First-principles data

monoclinic hafnium(IV) oxide, complex of a Ca-on-Hf substitution and a Ca-on-Hf substitution / PBE0 (remark: the host may rearrange around Ca_Hf–Ca_Hf(-1); the host may rearrange around Ca_Hf(0)) / E_bind for (Ca_Hf–Ca_Hf)⁻ from Ca_Hf⁻ + Ca_Hf⁰ (> 0 is attractive) 1.13 eV